First-principles data

a-InZnO (In:Zn = 1:3), O atom (bonded to 2 In and 2 Zn; 3.89 Å from the defect) at an O vacancy holding two H (charge +2; as one H on metal and a hydroxyl; the missing O was bonded to 1 In and 3 Zn; nearest metals Zn at 2.0 Å, Zn at 2.3 Å, Zn at 2.4 Å, In at 2.4 Å and Zn at 3.2 Å) / LAK on r²SCAN geometries (remark: such values missed their lab check; a learned potential made the glass) / quadrupole coupling C_Q of ¹⁷O: 3.39 MHz
freestanding HfO2 membrane with (001) faces and 6 cation layers, derived from the polar oIII polymorph (Pca2_1), polar c axis, 26 Å² surface cell with 2 H2O adsorbed per face and 1 H⁺ moved from the P+ face to the P− face / r²SCAN+rVV10 (remark: not checked against measurements) / spacing between cation layers 1 and 2 (counted from the polarization's positive face): 2.515 Å / spacing between cation layers 2 and 3 (counted from the polarization's positive face): 2.507 Å / spacing between cation layers 3 and 4 (counted from the polarization's positive face): 2.514 Å / spacing between cation layers 4 and 5 (counted from the polarization's positive face): 2.521 Å / spacing between cation layers 5 and 6 (counted from the polarization's positive face): 2.506 Å
silanol-terminated SiO2 (α-cristobalite, (101) face) with 4.9 single ≡Si–OH sites per nm², surface O atom (bonded to H and Si, and to W of the adsorbate; donating an H bond to O; 0.1 Å below the adsorbate-free surface's top heavy atom) beside the adsorbed product of the step O-WCl4* + H2O → O-WCl3(OH)* + HCl (earlier: WCl5 binds at O-H and loses Cl as HCl), θ = 0.61 nm⁻² / PBEsol ΔSCF on r²SCAN+rVV10 geometries (remark: its lab check passed, but had no case like this; the product may have lower forms) / core-level O 1s binding energy (from the vacuum level of the adsorbate-free surface, calibrated to one measured line): 539.14 eV / core-level O 1s binding-energy shift (relative to the substrate's own line): 1.20 eV
bare Ru(0001) surface, methoxo(methyl)bis(methylcyclopentadienyl)hafnium adsorbed on a full inhibitor layer of acetic acid (bound by AcOH → C2H3O2* + ½ H2; 7.6 per nm²), less one molecule per cell,, in-plane cell area 1.57 nm² / transition-state theory on optB88-vdW//r²SCAN+rVV10 (remark: not checked against measurements; with estimated vibrations) / log10 of the rate constant of molecular desorption in s⁻¹ (150 °C): 10.3 / log10 of the rate constant of molecular desorption in s⁻¹ (250 °C): 12.0 / log10 of the rate constant of molecular desorption in s⁻¹ (350 °C): 13.0
amorphous InGaZnO4 of low density (5.24 g/cm³), In atom (neighbours O at 2.06, 2.13, 2.28, 2.32 and 2.48 Å; H at 1.80 Å; nearest metal Ga at 3.01 Å; 1.8 Å from the defect) at interstitial H (charge -1; as H on metal; nearest metals In at 1.8 Å, Zn at 2.7 Å, Zn at 2.7 Å, Ga at 2.9 Å and Ga at 3.3 Å) / r2SCAN (remark: not checked against measurements; a learned potential made the glass; usually not the lowest form at this charge; without the cell's charged background, about 0.2 eV higher per unit of positive charge; with the core hole its sign may differ) / initial-state In 1s binding-energy shift (relative to its element's mean in the defect-free film): -0.32 eV / initial-state In 1s binding-energy shift (relative to the same atom without the defect): -0.62 eV
Li2PdSb [F-43m], r2SCAN structure / PBEsol + Boltzmann transport with a constant mean free path (remark: the same calculation in r2SCAN missed its lab check) / ordinary weak-field Hall coefficient at 295 K (negative if electron-like): 2.47 ×10⁻¹⁰ m³/C
Si (silicon), As-C pair (As_Si–C_i), spin magnetic moments of 1 and 0 μB in charge states 0 and -1, respectively / DD-r²SCAN (remark: it has rearranged away from the named sites; such barriers missed their lab check, and real ones can be far lower) / classical capture barrier from the configuration-coordinate curves (electron capture at charge 0): 0.16 eV / Marcus capture barrier (electron capture at charge 0): 0.15 eV / Marcus capture barrier (hole capture at charge -1): 1.42 eV
hydroxylated α-Al2O3 (0001) facet with bridge-bonded OH at a surface concentration of 15.3/nm², C atom (in C8H10O2Ru; bonded to 2 H, C and Ru; one of 2 alike) of the adsorbed product of the step Ru(dmbd)(CO)3 → Ru(dmbd)(CO)2* + CO (dmbd = 2,3-dimethylbutadiene), θ = 0.73 nm⁻² / r²SCAN+rVV10 (remark: the product may have lower forms) / bond length C-H: 1.09 Å / bond length C-C: 1.44 Å / bond length C-Ru: 2.24 Å / height above the adsorbate-free surface's top heavy atom: 2.8 Å
GaMe3 adsorbed on hydroxylated anatase TiO2(001), with 4.7 terminal OH per nm², non-dissociative adsorption, θ = 0.78 nm⁻² / ωB97M-V//r²SCAN+rVV10 (remark: not checked against measurements; the real surface's reconstruction is left out) / adsorption energy (negative if bound): -0.91 eV
amorphous indium gallium zinc oxide with an atomic ratio of In:Ga:Zn = 1:2:1, O atom (bonded to 1 Ga and 3 Zn; 2.70 Å from the defect) at interstitial H (charge -1; as a hydroxyl; nearest metals Zn at 2.3 Å, Zn at 2.4 Å, Ga at 2.5 Å, In at 2.7 Å and In at 3.0 Å) / r2SCAN (remark: such values missed their lab check; a learned potential made the glass; metals trap two of the electrons, and in HSE06 such forms are almost never as stable as charge +1) / quadrupole coupling C_Q of ¹⁷O: 1.85 MHz / field-gradient asymmetry η: 0.67
amorphous indium gallium zinc oxide with an atomic ratio of In:Ga:Zn = 3:1:2, In atom (bonded to 5 O at 2.06 to 2.19 Å), melt-quench model no. 1, without defects / r²SCAN with semicore states (remark: such values missed their lab check, which had only other elements; a learned potential made the glass) / quadrupole coupling C_Q of ¹¹⁵In: 141 MHz
HF + GeH2(OH)(SiH3) → H2 + GeHF(OH)(SiH3) (in water), in pure water, 1 M undissociated molecules, continuum solvation only / r²SCAN-D4/SMD//B3LYP-D4 (remark: checked against only a few measurements; the continuum hydrates HF too weakly) / Gibbs energy of reaction at 25 °C: -58.6 kJ/mol
single gas-phase pair of neutral Be and Os atoms, spin-polarized (unrestricted), lowest state found / scalar-relativistic r²SCAN / expectation value of S² (1.6 Å apart): 2.44 / expectation value of S² (1.8 Å apart): 2.72
amorphous indium gallium zinc oxide with an atomic ratio of In:Ga:Zn = 5:1:3, O atom (bonded to 1 In, 1 Ga and 2 Zn; 2.81 Å from the defect) at interstitial H (charge -1; as H on metal; nearest metals Zn at 1.7 Å, In at 1.8 Å, Zn at 2.6 Å, Zn at 3.1 Å and Ga at 3.2 Å) / LAK on r²SCAN geometries (remark: such values missed their lab check; a learned potential made the glass; usually not the lowest form at this charge) / quadrupole coupling C_Q of ¹⁷O: -2.51 MHz
gaseous AlCl2(NMe2), name: dichloro(dimethylamido)aluminium / binary-encounter-Bethe (BEB) theory on Hartree-Fock orbitals with an ωB97M-V threshold (remark: not checked against measurements) / total electron-impact ionization cross section at 10 eV: 0.177 Å² / total electron-impact ionization cross section at 12 eV: 0.495 Å² / total electron-impact ionization cross section at 15 eV: 1.84 Å² / total electron-impact ionization cross section at 20 eV: 5.56 Å² / total electron-impact ionization cross section at 30 eV: 10.8 Å² / total electron-impact ionization cross section at 50 eV: 15.2 Å²
beta-silicon nitride [P63/m], N-site C (CN), charge state -1, at the N site coordinated by 3 Si at 1.73–1.74 Å / r2SCAN / Bader charge of Si (mean over 3 atoms 1.7 Å from the defect's centre): 3.02 e / Bader charge of N (one atom 2.8 Å from the defect's centre): -2.32 e / Bader charge of N (mean over 8 atoms 2.9 Å from the defect's centre): -2.32 e / Bader charge of Si (one atom 3.0 Å from the defect's centre): 3.08 e / Bader charge of N (mean over 2 atoms 3.2 Å from the defect's centre): -2.32 e
the gas-phase dissociative ionization e⁻ + AlCl(OEt) → Al(OEt) + Cl⁺ + 2 e⁻ / PBE0-D3(BJ)//ωB97X-D3(BJ) (remark: not checked against measurements) / thermochemical threshold energy at 0 K: 16.05 eV
gas-phase dissociative ionization e⁻ + TaCl4(OSiMe3) → TaCl4 + OSiMe3⁺ (rearranged) + 2 e⁻ / ωB97M-V//ωB97X-D3(BJ) (remark: not checked against measurements) / thermochemical threshold energy at 0 K: 10.79 eV
tetragonal Pt5AgSi [P4/mmm], orientation-averaged, single crystal, diffuse surface scattering (p = 0) / r²SCAN + a Boltzmann size-effect model (remark: not checked against measurements; its bulk resistivity comes from a calculation that missed its lab check) / square-wire resistivity at 295 K (5 nm wide): 30.8 μΩ cm / square-wire resistivity at 295 K (10 nm wide): 22.1 μΩ cm / square-wire resistivity at 295 K (20 nm wide): 17.6 μΩ cm / square-wire resistivity at 295 K (50 nm wide): 14.9 μΩ cm
graphite(0001), one impact of a neutral 48 eV Ar atom, incident along the normal, on a line that passes 0.70 Å from C at the top and 0.72 Å from C at the top, slab at 0 K / r²SCAN molecular dynamics (remark: not checked against measurements; the whole top sheet rose, which only so small a cell allows; one trajectory, not a mean) / number of the slab's bonds left broken: 0.00